Calculated properties

HSE06 predicts that a zinc-blende boron phosphide(110) slab (9.6 Å film) has an E_vac − E_CBM of 4.76 eV.